Calculations on CH3O adsorbed on Ir(111) precovered with 1.9 acac per nm² (1.61 nm² cell, acac: acetylacetonate) with rev-vdW-DF2 yield a Bader net charge Q_ads of -0.43 e, a change in work function due to adsorption of -0.01 eV and a highest harmonic wavenumber of the adsorbate of 2909 cm^-1.
Calculations on AlMe2(OiPr) adsorbed on 4H-SiC(0001), with one H on each top Si atom (coverage 1.02 per nm², intact) with r2SCAN+rVV10 yield a sum of the net atomic Bader charges over the adsorbate of -0.01 e and a ΔE_vac on adsorption of 0.09 eV.
With r2SCAN+rVV10, we obtain for NH2 on unpassivated InAs(110) (coverage 0.64 per nm², intact) a sum of the net atomic Bader charges over the adsorbate of -0.53 e, a ΔE_vac on adsorption of -0.22 eV and an absolute Hirshfeld spin moment of the adsorbate of 0.00 Bohr magnetons.
Calculations on adsorbed Ru(CO)4 on the aluminum-terminated (100) surface of RuAl already bearing 1.9 CH3CH(CH2)CH3 per square nanometer (1.07 nm² cell) with rev-vdW-DF2 (remark: an adsorbed state may be short-lived; it may split as it lands) yield a Bader net charge Q_ads of -2.30 e, a change in work function due to adsorption of 0.78 eV and a highest harmonic wavenumber of the adsorbate of 1987 cm^-1.
Calculations on adsorbed SiH3Cl on the silicon-terminated (10-12) surface of NbSi2 already bearing 7.8 CH3O per square nanometer (1.53 nm² cell) with rev-vdW-DF2 (remark: the surface itself rearranges; an adsorbed state may be short-lived; it may split as it lands) yield a Bader net charge Q_ads of 0.00 e, a change in work function due to adsorption of -0.01 eV and a highest harmonic wavenumber of the adsorbate of 2202 cm^-1.
With rev-vdW-DF2, we obtain for SiH2CH3 adsorbed on Si-terminated IrSi(011) (axes b < a < c) precovered with 19.1 Ir per nm² (1.57 nm² cell) (remark: an adsorbed state may be short-lived) a Bader net charge Q_ads of 0.52 e, a change in work function due to adsorption of -0.11 eV and a highest harmonic wavenumber of the adsorbate of 3014 cm^-1.
Calculations on CH3 adsorbed on Al-terminated θ-CuAl2(001) precovered with 3.8 (Cp) per nm² (1.83 nm² cell) with rev-vdW-DF2 (remark: the surface itself rearranges; the search may have missed a lower arrangement of the layer) yield a Bader net charge Q_ads of -0.72 e, a change in work function due to adsorption of 0.10 eV and a highest harmonic wavenumber of the adsorbate of 3058 cm^-1.
With rev-vdW-DF2, we obtain for CH3O adsorbed on Rh(111) precovered with 2.5 Me-amd per nm² (1.57 nm² cell, Me-amd: N,N'-dimethylacetamidinate) a Bader net charge Q_ads of -0.48 e, a change in work function due to adsorption of -0.02 eV and a highest harmonic wavenumber of the adsorbate of 2923 cm^-1.
With rev-vdW-DF2, we obtain for N2H4 adsorbate on Ru(0001) predosed with 2.0 tmm per square nanometre (1.02 nm² cell, tmm: trimethylenemethane) a Bader net charge Q_ads of 0.15 e, a change in work function due to adsorption of -0.85 eV and a highest harmonic wavenumber of the adsorbate of 3354 cm^-1.
With rev-vdW-DF2, we obtain for AlH3I adsorbate on Al/Cu-terminated η2-CuAl(001) slab (axes b < c < a) a Bader net charge Q_ads of -1.18 e, a work-function difference between the surface with and without the adsorbate, one adsorbate per 1.23 nm² of 0.72 eV and a highest harmonic wavenumber of the adsorbate of 1538 cm^-1.
Calculations on HCHO on Mo(110) with 10.7 preadsorbed O atoms per nm² (1.12 nm² cell) with rev-vdW-DF2 (remark: the layer has a lower arrangement that the search missed) yield a Bader net charge Q_ads of -0.79 e, a change in work function due to adsorption of -0.02 eV and a highest harmonic wavenumber of the adsorbate of 2955 cm^-1.
Calculations on Hf(NEtMe)4 adsorbed on Si0.5Ge0.5(100), with OH on each dimer's Si and H on its Ge, on alternate sides of the row (coverage 0.41 per nm², intact) with r2SCAN+rVV10 (remark: one random arrangement of the alloy; at best metastable, as a reacted form is lower in r2SCAN+rVV10) yield a sum of the net atomic Bader charges over the adsorbate of 0.13 e and a ΔE_vac on adsorption of -0.43 eV.
With rev-vdW-DF2, we obtain for SiH2F adsorbed on Co/Si-terminated CoSi2(110) a Bader net charge Q_ads of -0.03 e, a work-function difference between the surface with and without the adsorbate, one adsorbate per 1.21 nm² of -0.01 eV and a highest harmonic wavenumber of the adsorbate of 2171 cm^-1.
With rev-vdW-DF2, we obtain for CHCHCHCHCCH adsorbed on the Hf/N-terminated HfN(100) surface a Bader net charge Q_ads of -1.82 e, a work-function difference between the surface with and without the adsorbate, one adsorbate per 1.03 nm² of 0.60 eV and a highest harmonic wavenumber of the adsorbate of 3007 cm^-1.
Calculations on SiH2I2 adsorbed on Si-terminated PtSi(011) (axes b < a < c) precovered with 4.4 PF3 per nm² (1.58 nm² cell) with rev-vdW-DF2 (remark: the layer has a lower arrangement that the search missed; the search may have missed a lower arrangement of the layer) yield a Bader net charge Q_ads of 0.04 e, a change in work function due to adsorption of 0.24 eV and a highest harmonic wavenumber of the adsorbate of 2195 cm^-1.
Calculations on CH3CH(CH2)CH3/D0_23-ZrAl3(110) (Al-terminated) with rev-vdW-DF2 yield a Bader net charge Q_ads of -0.75 e, a work-function difference between the surface with and without the adsorbate, one adsorbate per 1.47 nm² of -0.06 eV and a highest harmonic wavenumber of the adsorbate of 3003 cm^-1.
Calculations on SiH2Cl adsorbate on delta-Ni2Si(100) indexed with b < a < c, Ni termination, precovered with CH2CHCH2 at 2.9 nm⁻² (1.05 nm² cell) with rev-vdW-DF2 (remark: the layer rearranges into a higher form than its reference, and a lower one may exist) yield a Bader net charge Q_ads of -0.01 e, a change in work function due to adsorption of 0.27 eV and a highest harmonic wavenumber of the adsorbate of 2140 cm^-1.
With rev-vdW-DF2, we obtain for cyclo[CCHCHCHCHCH] adsorbed on Si/Ti-terminated C54-TiSi2(131) (axes a < b < c) a Bader net charge Q_ads of -1.11 e, a work-function difference between the surface with and without the adsorbate, one adsorbate per 1.11 nm² of -0.35 eV and a highest harmonic wavenumber of the adsorbate of 3104 cm^-1.
Calculations on Ta(NH3)Cp adsorbed on N-terminated ε-TaN(10-11) with rev-vdW-DF2 yield a Bader net charge Q_ads of -0.15 e, a work-function difference between the surface with and without the adsorbate, one adsorbate per 1.12 nm² of -1.01 eV and a highest harmonic wavenumber of the adsorbate of 3418 cm^-1.
Calculations on InMe3 adsorbed on hydroxylated α-Al2O3(0001), with 5.1 terminal OH and 5.1 bridging OH per nm² (coverage 0.73 per nm², intact) with r2SCAN+rVV10 (remark: partly dissociated, with a bond stretched by over 18%; a bond of the surface opens) yield a sum of the net atomic Bader charges over the adsorbate of 0.02 e and a ΔE_vac on adsorption of -1.20 eV.
Calculations on SiMeCl3 adsorbed on Si(111), with one H on each top Si atom (coverage 0.87 per nm², intact) with r2SCAN+rVV10 yield a sum of the net atomic Bader charges over the adsorbate of -0.01 e and a ΔE_vac on adsorption of 0.13 eV.
With rev-vdW-DF2, we obtain for CO2 adsorbed on Ni/Si-terminated NiSi(111) precovered with 8.6 CO per nm² (1.16 nm² cell) (remark: the layer rearranges into a higher form than its reference, and a lower one may exist) a Bader net charge Q_ads of -1.43 e, a change in work function due to adsorption of 0.38 eV and a highest harmonic wavenumber of the adsorbate of 1714 cm^-1.
Calculations on CoCp2 adsorbed on Co/Si-terminated CoSi(100) precovered with 6.4 Cl per nm² (1.56 nm² cell) with rev-vdW-DF2 (remark: includes a transfer of charge that depends on the cell, and is probably overstated) yield a Bader net charge Q_ads of 0.88 e, a change in work function due to adsorption of -2.33 eV and a highest harmonic wavenumber of the adsorbate of 3171 cm^-1.
Calculations on HCOOH on unpassivated GaN(10-10) (coverage 1.01 per nm², intact) with r2SCAN+rVV10 (remark: at best metastable, as a reacted form is lower in r2SCAN+rVV10) yield a sum of the net atomic Bader charges over the adsorbate of -0.35 e and a ΔE_vac on adsorption of 0.66 eV.
Calculations on HCl on Al/Rh-terminated RhAl(110) with 6.9 preadsorbed Cl atoms/nm² (1.01 nm² cell) with rev-vdW-DF2 (remark: an adsorbed state may be short-lived) yield a Bader net charge Q_ads of -0.13 e, a change in work function due to adsorption of -0.02 eV and a highest harmonic wavenumber of the adsorbate of 1354 cm^-1.
Calculations on TiBr4 adsorbed on Al-terminated γ-TiAl(110) precovered with 17.5 Al per nm² (1.37 nm² cell) with rev-vdW-DF2 yield a Bader net charge Q_ads of -1.67 e, a change in work function due to adsorption of 0.06 eV and a highest harmonic wavenumber of the adsorbate of 231 cm^-1.
Calculations on octafluorocyclobutane adsorbed on chlorinated rutile TiO2(110), with 2.6 terminal Cl and 2.6 bridging Cl per nm² (coverage 0.87 per nm², intact) with r2SCAN+rVV10 yield a sum of the net atomic Bader charges over the adsorbate of -0.04 e and a ΔE_vac on adsorption of -0.31 eV.
Calculations on RuO4 adsorbed on bare Al(111) (coverage 0.91 per nm², intact) with r2SCAN+rVV10 (remark: at best metastable, as a reacted form is lower in r2SCAN+rVV10; some Bader basins are ill defined) yield a sum of the net atomic Bader charges over the adsorbate of -2.49 e.
Calculations on W(NtBu)2(NMe2)2 adsorbed on α-cristobalite SiO2(101) with 4.9 F per nm² (coverage 0.61 per nm², intact) with r2SCAN+rVV10 yield a sum of the net atomic Bader charges over the adsorbate of 0.05 e and a ΔE_vac on adsorption of -0.08 eV.
With r2SCAN+rVV10, we obtain for SiMe3Cl adsorbed on amorphous Si3N4 with 4.3 F and 4.3 NH per nm² (coverage 0.86 per nm², intact) (remark: one small patch, and a learned potential made the glass; the surface is metastable, as it has a lower form) a sum of the net atomic Bader charges over the adsorbate of 0.03 e and a ΔE_vac on adsorption of -0.40 eV.
With rev-vdW-DF2, we obtain for Al(CH3)2Cl coadsorbed with a pre-existing acetylacetonate adlayer (2.4 acac per nm²) on an Al/Ni-terminated NiAl(110) slab (1.64 nm² cell, acac: acetylacetonate) a Bader net charge Q_ads of -0.20 e, a change in work function due to adsorption of 0.13 eV and a highest harmonic wavenumber of the adsorbate of 3007 cm^-1.
With rev-vdW-DF2, we obtain for atomic hydrogen on the aluminum/cobalt-terminated CoAl(110) surface precovered with chlorine at 7.7 atoms/nm² (0.91 nm² cell) a Bader net charge Q_ads of -0.45 e, a change in work function due to adsorption of 0.04 eV and a highest harmonic wavenumber of the adsorbate of 1284 cm^-1.